Simulation summary

HSEsol predicts that Ca3Al2In4 (space group C2/m) has a computed band-gap energy of 0.0 eV.

r2SCAN predicts that CsKZn2Bi2 (space group P-3m1, trigonal) has a lowest ω_opt(Γ) (< 0 if imaginary) of 29.68 cm⁻¹.

PBEsol gives LaPdSn2 (space group Pnma, orthorhombic) a ΔH_f of -0.8 eV/atom.

SevenNet-0 (machine-learned potential) predicts that Hf5BSn3 (space group P63/mcm, hexagonal) has a ΔH_f of -0.6 eV/atom.

SevenNet-0 (machine-learned potential) gives FePdAl2 (space group P4/mmm) a ΔH_f of -0.7 eV/atom.

When MnMoO4 (C2/m) is measured, the formation enthalpy is -284.8 kcal/mol (298 K, solution calorimetry). r2SCAN predicts that wolframite-type MnMoO4 (space group P2/c) (remark: not the ground state) has a ΔH_f of -2.2 eV/atom.

r2SCAN gives KAlTe2 (space group P42/m, tetragonal) ((001) biaxial strain, ε_∥ = +3%, ε_⊥ = 0) a directionally averaged hole effective mass (harmonic mean) of 1.016 m0, an energy relative to the unstrained structure of 3.121 meV atom⁻¹ and a direction-averaged in-plane stress σ_ip (positive for tension) of 0.330 GPa.

HSE06 predicts that Si4H8N2S2 (space group C2/c, monoclinic) (-2% isotropic strain within the (100) plane) has a computed smallest direct gap of 4.837 eV.

LAK predicts that Ta3MoCo3Al (space group P-6m2, hexagonal) has a computed band-gap energy of 0.0 eV.

PBEsol predicts that Ag2CuAl2 (space group I4mm, tetragonal) has a computed band-gap energy of 0.0 eV.

PET-MAD-S 1.6 (machine-learned potential) gives Y3Cd2Al7 (space group R-3m, rhombohedral) an arithmetic mean of the Voigt and Reuss shear moduli of 33.71 GPa, a Hill-averaged Young's modulus of 87.77 GPa, a c11 of 120.8 GPa, a c12 of 45.45 GPa, a c13 of 50.67 GPa and a c33 of 130.3 GPa.

WC predicts that Fe4NiAl5 (space group P4/mmm) has a computed band-gap energy of 0.0 eV.

PET-MAD-S 1.6 (machine-learned potential) gives C4H7I2NS2 (space group Cc, monoclinic) (uniaxially strained by +2.4% along [010]) an energy relative to the unstrained structure of 0.199 meV atom⁻¹ and a longitudinal stress in uniaxial tension (+) or compression (−) of 0.150 GPa.

WC predicts that Ba2CaSb2 (space group P-3m1) (remark: doubtful: the gap is so narrow that the bands may be inverted) has a conduction-band effective mass of 0.37 m0.

LDA predicts that a sheet of ordered PbS0.5Se0.5 (remark: without LO-TO splitting) has a top zone-centre optical mode of 250 cm⁻¹.

LDA predicts that In2CaGe (space group Fm-3m, cubic) has a computed band-gap energy of 0.0 eV.